First-principles data

* monoclinic HfO2, Ba_Hf–S_O, charge +4, at a 3-fold site of O, C1 symmetry, local vibrational mode: the 2nd highest of 3, mainly a stretch of O-S: HSE06 at r2SCAN's lattice (remark: its lab check passed, but had no case like this) harm. freq. 978 cm^-1
* α-cristobalite SiO2(101) with 4.9 single silanols per nm², C atom (bonded to 3 H and C; one of 9 alike) of intact adsorbed Al(tBu)3, coverage 0.61 per nm²: r2SCAN ΔSCF on r2SCAN+rVV10 geometries (remark: not checked against measurements) core-level C 1s binding-energy shift (relative to C bonded to 3 H and C in gaseous Al(tBu)3, a mean over 9 such atoms) -0.84 eV, initial-state part of the C 1s shift (relative to C bonded to 3 H and C in gaseous Al(tBu)3, a mean over 9 such atoms) -0.11 eV, final-state (screening) part of the C 1s shift (relative to C bonded to 3 H and C in gaseous Al(tBu)3, a mean over 9 such atoms) -0.73 eV